GeP₂N₄ [Pna2₁, no. 33], (110) facet
functional: r2SCAN+rVV10
ionization potential: 5.99 eV

Li13InNb14O28 [P-3], (11-20) surface
functional: DFT (r2SCAN)
ionization potential: 3.14 eV

BeGaB₃O₇ [P2₁/m, no. 11], (010) facet
functional: DFT (r2SCAN)
ionization potential: 7.72 eV

NaAgGa₂O₄ [Pc, no. 7], (010) facet
functional: DFT (r2SCAN)
ionization potential: 4.94 eV

CaSnTeSe [P4/mmm, no. 123], (110) facet
functional: r2SCAN+rVV10
ionization potential: 4.12 eV

KScTe2 [R-3m], (10-14) surface
functional: r2SCAN+rVV10
ionization potential: 4.61 eV

matlockite-type strontium fluoride iodide, (001) facet
functional: r2SCAN+rVV10
ionization potential: 7.04 eV

PbTiSiO₅ [C2/c, no. 15], (100) facet
functional: DFT (r2SCAN)
ionization potential: 6.32 eV

NaSn2I3Br2 [Cmcm], (110) surface
functional: DFT (r2SCAN)
ionization potential: 6.07 eV

TlDyS₂ [R3̄m, no. 166], (0001) facet
functional: r2SCAN+rVV10
remark: 4f levels left out
ionization potential: 4.50 eV

Pb₂SiO₅ [C2/c, no. 15], (100) facet
functional: DFT (r2SCAN)
ionization potential: 6.54 eV

CaMgHf₂O₆ [R3̄, no. 148], (0001) facet
functional: DFT (r2SCAN)
ionization potential: 5.95 eV

La2ScGaO6 [P21/c], (112) surface
functional: DFT (r2SCAN)
ionization potential: 6.20 eV

BiGaO₃ [Pcca, no. 54], (010) facet
functional: DFT (r2SCAN)
ionization potential: 4.89 eV

Zn6PtO8 [C2/m], (100) surface
functional: DFT (r2SCAN)
ionization potential: 6.00 eV

KHf₂SbS₆ [P3̄1m, no. 162], (0001) facet
functional: DFT (r2SCAN)
ionization potential: 3.52 eV

ZnWN₂ [P6₃/mmc, no. 194], (0001) facet
functional: DFT (r2SCAN)
ionization potential: 4.51 eV

magnesium monoxide [P6₃/mmc, no. 194], (101̄0) facet
functional: DFT (r2SCAN)
ionization potential: 4.63 eV
experiment: MgO (Fm-3m): ionisation energy 6.7 eV (MIES)

LiGa₂Al₃O₈ [P4₃32, no. 212], (100) facet
functional: DFT (r2SCAN)
ionization potential: 6.00 eV

Na₂ReO₄ [I4/mmm, no. 139], (001) facet
functional: DFT (r2SCAN)
ionization potential: 2.82 eV

ordered InAs₀.₂₅P₀.₇₅ [I4̄2m, no. 121], (102) facet
functional: r2SCAN+rVV10
ionization potential: 5.33 eV

GdIn7Se19S [P21], (20-1) surface
functional: DFT (r2SCAN)
ionization potential: 5.61 eV

Hg₈Cd₇PdO₁₆ [P1̄, no. 2], (120) facet
functional: DFT (r2SCAN)
ionization potential: 4.73 eV

Si₃P₄ [Pmn2₁, no. 31], (010) facet
functional: DFT (r2SCAN)
ionization potential: 5.45 eV